compound  space group  case  theory  remark  result
non-crystalline In–Ga–Zn oxide with [In]:[Ga]:[Zn] = 2:3:1  -  O atom (bonded to 2 In and 2 Ga; to 1 In and 2 Ga without the defect; 3.79 Å from the defect) at an O vacancy holding one H (charge -1; as H on metal; the missing O was bonded to 1 In and 2 Ga; nearest metals Ga at 1.7 Å, In at 1.8 Å, Ga at 2.1 Å, Ga at 3.0 Å and Ga at 3.5 Å)  r2SCAN meta-GGA  not checked against measurements; a learned potential made the glass; the structure isn't a minimum in HSE06; metals trap two of the electrons, and in HSE06 such forms are almost never as stable as charge +1; includes a lasting rearrangement of the glass; without the cell's charged background, about 0.2 eV higher per unit of positive charge; with the core hole its sign may differ  initial-state oxygen 1s core-electron binding energy minus its mean value in the film without defects 0.25 eV; O 1s binding energy shift without final-state effects, relative to the same atom in the absence of the defect 0.39 eV
non-crystalline SiOₓ of composition x = 1.5 (Si<sub>44</sub>O<sub>66</sub> cell)  -  reaction Si-O + H2 → Si-H + H-O of one molecule with one Si-O bond, with the unreacted molecule near a typical 1.6 Å bond between the Si to be attacked (4 O neighbors) and the leaving O (2 Si neighbors, bond angle 156°)  r2SCAN+rVV10  the glass is a bond-switching model  r(Si_attacked–O_leaving) 1.61 Å; r(Si_attacked–H_mol) for the molecule's attacking atom 3.19 Å; H···H distance (attacking atom of the molecule to transferred atom) 0.74 Å; distance between the leaving-group oxygen and the transferring hydrogen 2.94 Å
exchange reaction RuH<sub>3</sub>F<sub>2</sub>(g) + SiH<sub>4</sub>(g) → RuH<sub>4</sub>F(g) + SiH<sub>3</sub>F(g)  -  -  r2SCAN-D4//ωB97X-D3(BJ)  not checked against measurements  H(products) − H(reactants) at 298 K -121.9 kJ/mol
hafnon (hafnium(IV) silicate)  -  nearest-neighbor Si<sub>Hf</sub>–Si<sub>Hf</sub> pair, charge -1, spin 1/2, about C1 symmetry, nucleus: O with 2 Si at 1.66 to 1.68 Å and 1 Hf at 2.51 Å, 2.9 Å from the atom with the most spin  DD-PBE0 on HSE06 geometries  this charge is never the stable one  a<sub>iso</sub>(¹⁷O) -44.8 MHz; ¹⁷O dipolar hyperfine coupling T (A∥ = a<sub>iso</sub> + 2T) -5.18 MHz; oxygen-17 quadrupole coupling constant (QCC) -4.65 MHz; spin density integrated over the atom's Voronoi cell 0.050 electrons
rutile SnO2  P42/mnm  In on Sn's site next to In on Sn's site, charge -1, spin 1/2, about Cs symmetry, nucleus: Sn with 6 O at 2.04 to 2.07 Å, 4.89 Å from the atom with the most spin, mean of 2 alike  HSE06 hybrid DFT  the isotropic part lacks core polarization  smallest-magnitude principal value of the ¹¹⁹Sn hyperfine tensor 9.84 MHz; intermediate-magnitude principal value of the ¹¹⁹Sn hyperfine tensor 11.9 MHz; largest-magnitude ¹¹⁹Sn A-tensor principal component 11.9 MHz
BCl3 adsorbed on α-quartz SiO2(0001) with 9.7 F per nm²  -  coverage 0.70 per nm², intact  r2SCAN+rVV10  -  shortest adsorbate-surface B(ads)···F(surf) contact (non-bonded) 2.96 Å; largest change in B-Cl bond length on adsorption 0.007 Å
tantalum(III) nitride (TaN)  P-6m2  cleavage along a (10-10) plane doped with Mn at Ta sites, WC prototype, Mn coverage 2.95 nm⁻², i.e. 1 Mn per 4 primitive in-plane cells, charge-neutral supercell, cut through an interplanar gap of 1.70 Å, one face N-terminated and the other Ta-terminated  r2SCAN+rVV10 on r2SCAN geometries  not checked against measurements; r2SCAN probably overstates the clean faces' magnetism  change in rigid work of separation per Mn atom relative to the pure crystal -2.46 eV; peak cohesive stress in unrelaxed cleavage, approximated by the stress at r2SCAN's peak-stress opening 52.7 GPa; relative change in cohesive strength vs. the pure crystal (estimated at the r2SCAN peak-stress separation) -18.9 %
gaseous Sc(NH2)(NEtMe)2  -  name: amidobis(ethylmethylamido)scandium  ωB97X-D3(BJ)  -  net atomic charge of scandium in the Hirshfeld scheme 0.67 e; amido ligand charge (Hirshfeld) -0.27 e; least positive Hirshfeld charge on one ethylmethylamido ligand -0.21 e; most positive Hirshfeld charge on one ethylmethylamido ligand -0.18 e
hydroxylated monoclinic HfO<sub>2</sub> (001) facet with 7.6 μ-OH groups per nm²  -  B atom (in B2H6; bonded to 4 H) of reacted B2H6 (rearranged), at a coverage of 0.95/nm²  PBEsol ΔSCF on r2SCAN+rVV10 geometries  its lab check passed, but had no case like this; other products may be lower  B 1s core-level binding energy (CLBE, from the surface's pre-adsorption vacuum level, aligned to one measured peak) 193.81 eV
non-crystalline In–Ga–Zn oxide with [In]:[Ga]:[Zn] = 1:1:4  -  metal with a share of the trapped electrons at an O vacancy holding one H (charge -1; with two electrons trapped on metals)  HSE06 ΔSCF on r2SCAN geometries  not checked against measurements; a learned potential made the glass; most sites may ionize in a larger cell; some sites include a lasting rearrangement of the glass; most sites are probably less stable than at charge +1  1σ spread of the In 3d core-level binding-energy shift over 15 sites where that atom is In 0.31 eV; 1σ spread of the Zn 2p core-level binding-energy shift over 14 sites where that atom is Zn 0.21 eV
lithium- and titanium-codoped wurtzite AlN, with 2.08% and 4.17% of cation sites occupied, respectively  -  stress-free, one Al<sub>45</sub>Ti<sub>2</sub>LiN<sub>48</sub> SQS, homogeneous ferroelectric reversal along the path through the layered-hexagonal nonpolar reference  r2SCAN+rVV10  -  anion switching displacement relative to the cations (mean) 1.165 Å; effective charge of an anion over its travel -2.98 e
non-crystalline In–Ga–Zn oxide with [In]:[Ga]:[Zn] = 3:1:2  -  O atom (bonded to 4 In; 2.94 Å from the defect) at an O vacancy (charge 0; the missing O was bonded to 3 In and 1 Ga; nearest metals In at 1.5 Å, Ga at 1.8 Å, In at 2.3 Å, In at 2.4 Å and Zn at 3.0 Å)  LAK on r2SCAN geometries  such values missed their lab check; a learned potential made the glass; it may ionize in a larger cell  ¹⁷O C_Q -2.31 MHz
reaction Pt(CH3)3(Cp)* → Pt(CH3)2(Cp)* + CH3* on Si-terminated PtSi(011) (axes b < a < c) precovered with 17.7 Pt per nm²  -  in-plane cell area 1.58 nm²  RPBE//rev-vdW-DF2  an adsorbed state may be short-lived; the barrier may be far too high, as the path may not begin at the reactant's lowest pose  activation energy from the adsorbed reactant 1.15 eV
CH<sub>3</sub>NCH* → CH<sub>3</sub>N* + CH* step on Al-terminated D0₂₃ ZrAl<sub>3</sub>(110)  -  -  harmonic transition-state theory on rev-vdW-DF2  this method missed its lab check on barriers  200 °C forward rate constant, log10(k/s⁻¹) 4.3; 300 °C forward rate constant, log10(k/s⁻¹) 5.7; 400 °C forward rate constant, log10(k/s⁻¹) 6.8; log10 of the site-normalized backward rate constant in s⁻¹ at unit coverages, 300 °C -1.0
wurtzite aluminium nitride  P6<sub>3</sub>mc  nearest-neighbor O<sub>N</sub>–Si<sub>Al</sub> pair, charge 0, Cs symmetry, local vibrational mode: the 2nd highest of 2, mostly of atoms other than the defect's O and Si, in a phonon gap  PBEsol at r2SCAN's lattice  its lab check passed, but had no case like this  vibrational frequency in the harmonic approximation 588 cm^-1
reaction IrCl(CO)3* → IrCl(CO)2* + CO* on Si-terminated IrSi(011) (axes b < a < c) precovered with 19.1 Ir per nm²  -  in-plane cell area 1.57 nm²  r2SCAN+rVV10//rev-vdW-DF2  the same calculation in rev-vdW-DF2 missed its lab check on clean surfaces' barriers; the top lies below the separated reactants or products  apparent activation energy relative to the gas-phase reactant -3.90 eV
interstitial C near the interface of SiO2 on 4H-SiC(1-100)  -  1.2 Å into the amorphous SiO2 from interface 2, bonded to 1 C + 3 Si at charge +2, bonded to 4 Si at charge -2  TASK  one site in one model; shallow levels aren't counted; includes a wider rearrangement of the stack; the defect moves or rebonds away from this site  trap charge state in equilibrium with E<sub>F</sub> at E<sub>v</sub> of 4H-SiC 1 e; stable charge state for E<sub>F</sub> at the 4H-SiC conduction band minimum -2 e
α-AlF3(11-20)  -  reaction Al(NMe2)* + F* + HNMe2(g) → Al(NMe2)2* + HF(g) at a top Al atom (originally bonded to 5 F), 1.39 nm² cell  rev-vdW-DF2//r2SCAN+rVV10  not checked against measurements; a state may be metastable  reaction energy of the ligand uptake step 0.96 eV
fully Si–OH terminated 4H-SiC(0001) surface  -  reaction O-H* + WF6 → O-WF5* + HF (first ligand exchange), A = 0.98 nm² per surface cell  r2SCAN+rVV10  on the hexagonally stacked one of this polytype's two terraces  difference in zero-point energy between the transition state and the adsorbed state -0.06 eV; zero-point correction to E<sub>TS</sub>, with the separated reactants as the zero of energy -0.05 eV; ZPE correction to the reaction energy, separated reactants → separated products -0.08 eV
complex of one indium vacancy and 2 additional hydrogen atoms near the boundary between an amorphous Al<sub>2</sub>O<sub>3</sub> film and bixbyite-phase In<sub>2</sub>O<sub>3</sub>(001)  -  depth into In<sub>2</sub>O<sub>3</sub> (bixbyite) from interface 1: 3.7 Å  HSE06 hybrid DFT  one site in one model; this method missed its lab check  E(+2/0) − E<sub>V</sub> in bixbyite In<sub>2</sub>O<sub>3</sub> 0.98 eV; E(+2/-1) − E<sub>V</sub> in bixbyite In<sub>2</sub>O<sub>3</sub> 0.99 eV; E(0/-1) − E<sub>V</sub> in bixbyite In<sub>2</sub>O<sub>3</sub> 1.00 eV
a-GaZnO (Ga:Zn = 1:2)  -  10 non-hydroxyl O atoms (those within 4 Å of the defect) at interstitial H (charge -1; as a hydroxyl; nearest metals Zn at 2.4 Å, Zn at 2.4 Å, Zn at 2.7 Å, Zn at 2.9 Å and Ga at 3.3 Å)  r2SCAN meta-GGA  not checked against measurements; a learned potential made the glass; metals trap two of the electrons, and in HSE06 such forms are almost never as stable as charge +1; includes a lasting rearrangement of the glass; without the cell's charged background, about 0.2 eV higher per unit of positive charge  mean O 1s ΔBE (initial state, same atoms, defective minus defect-free) -0.01 eV
product-side complex along the gas-phase abstraction path from Nb(CH<sub>3</sub>)<sub>3</sub>Cl<sub>2</sub> + OH to Nb(CH<sub>2</sub>)(CH<sub>3</sub>)<sub>2</sub>Cl<sub>2</sub> + H<sub>2</sub>O  -  in the doublet electronic state  ωB97X-D3(BJ)  -  d(C–H) for the bond broken by the reaction 3.56 Å; C-H Mayer bond order (bond broken by the reaction) 0.00; O–H distance (bond formed in the reaction) 0.97 Å; Mayer bond order of the new O–H bond made by the reaction 0.96
amorphous Ga-Zn oxide (Ga:Zn = 1:5)  -  Zn atom (bonded to 4 O; 3.97 Å from the defect) (the lower in coupling of 2 such) at an O vacancy (charge 0; the missing O was bonded to 1 Ga and 3 Zn; nearest metals Zn at 1.4 Å, Zn at 1.8 Å, Zn at 1.9 Å, Ga at 3.0 Å and Zn at 3.4 Å)  r2SCAN meta-GGA  such values missed their lab check; a learned potential made the glass; includes a lasting rearrangement of the glass  ⁶⁷Zn quadrupole coupling constant (C_Q) -19.6 MHz; quadrupole asymmetry parameter η 0.78
diamond cubic elemental silicon  Fd-3m  nearest-neighbor Zn<sub>Si</sub>–O<sub>i</sub> pair, μ<sub>tot</sub>(q = -1) = 1 μB, μ<sub>tot</sub>(q = -2) = 0 μB  r2SCAN meta-GGA  the pair isn't bound at some charges; such energies were too low in their lab check  Franck-Condon photoionization energy for electron release from charge -2 0.31 eV; vertical emission energy for radiative hole capture at charge state -2 0.46 eV